Simulation summary

According to DFT (LDA), an isolated sheet of Cl1 Cu1 Se2 in P2₁/c (layer count 2) has a mean electron mass of 1.22 electron masses. At the HSE12s+SOC level, ordered Ga₀.₂Al₀.₈P₀.₂As₀.₈ in Imm2 (remark: doubtful) shows a mean electron mass of 0.32 electron masses. At the DFT-HSE06 level, ordered HgGeP₁.₅As₀.₅ in C2 shows a mean electron mass of 0.04 electron masses. At the SCAN+rVV10 level, an isolated sheet of 3R-InSe (layer count 2) shows a mean electron mass of 0.17 electron masses. At the r2SCAN+rVV10 level, Bi3 Ga2 Sb1 Te9 in Cm shows a mean electron mass of 0.51 electron masses. According to r2SCAN+D3(BJ), a sheet of BiSbSe3 in Pmn21 (3 layers) has a mean electron mass of 0.25 electron masses. According to DFT-PBEsol, LaYSi2O7 in C2 has a mean electron mass of 0.55 electron masses. According to HISS, K2Cd3SnP4 in Cm has a mean electron mass of 0.13 electron masses. At the DFT (LDA) level, Bi1 Ge1 Te3 in P-31m (remark: doubtful: the gap is so narrow that the bands may be inverted) shows a mean electron mass of 0.07 electron masses. At the BEEF-vdW level, ordered Al₀.₂₅Ga₀.₇₅SI in Cm shows a mean electron mass of 0.43 electron masses. According to DFT (LDA), AlHfNbO6 in P42nm has a mean electron mass of 1.13 electron masses. According to DFT-r2SCAN, Ga3 La2 N6 Y1 in C2 has a mean electron mass of 0.75 electron masses. According to DFT-PBEsol, Al2 Bi3 Cs3 Ga1 H3 in R3 has a mean electron mass of 0.03 electron masses. At the DFT-r2SCAN level, Hg1 Mg2 Se3 in Cc shows a mean electron mass of 0.18 electron masses. At the vdW-DF2 level, Au1 Ba1 Sb1 Te3 in P2₁/m (remark: doubtful: the gap is so narrow that the bands may be inverted) shows a mean electron mass of 0.22 electron masses. At the r2SCAN+rVV10 level, LuTaO4 in C2/m shows a mean electron mass of 1.04 electron masses. At the DFT-PBEsol level, ordered BeHg₀.₅Zn₀.₅Se₂ in Cm shows a mean electron mass of 0.10 electron masses. According to DFT-HSE06, Ba1 O3 Pd1 in C2/m (remark: doubtful) has a mean electron mass of 1.07 electron masses. According to DFT-r2SCAN, SrMg3C8 in Cm has a mean electron mass of 0.53 electron masses. At the HSE06+D3(BJ) level, As1 Cl1 Se1 in P6₃mc shows a mean electron mass of 0.29 electron masses. According to DFT-r2SCAN, Ca1 O2 Zn1 in P3₁21 has a mean electron mass of 0.40 electron masses. At the HISS level, In3Al2As4Sb in Imm2 shows a mean electron mass of 0.08 electron masses. At the DFT (LDA) level, CaUO4 in R-3m (remark: doubtful) shows a mean electron mass of 4.37 electron masses. At the r2SCAN-L level, Ca2Pb4TeSe3S2 in Pmm2 shows a mean electron mass of 0.24 electron masses. At the DFT-PBEsol level, C2 Cu1 Na1 in P4/mmm shows a mean electron mass of 0.33 electron masses. According to DFT-PBEsol, Cl4 I2 Nb1 Rb1 in P-1 (remark: doubtful) has a mean electron mass of 1.60 electron masses. At the HSEsol level, F3 Pb1 in Fm-3m shows a mean electron mass of 0.47 electron masses. According to HISS, a sheet of AgHS in Aem2 (1 layer) has a mean electron mass of 0.40 electron masses. According to DFT-r2SCAN, Ti4CoIr3As4 in P-43m has a mean electron mass of 0.63 electron masses. At the DFT-r2SCAN level, Ag1 Al1 Ga1 Na1 O4 in I-4 shows a mean electron mass of 0.36 electron masses. According to DFT-PBEsol, Al3GaSe6 in Cm has a mean electron mass of 0.38 electron masses. According to r2SCAN+rVV10, Cu2 O4 Si1 Zn1 in C2/m has a mean electron mass of 0.54 electron masses.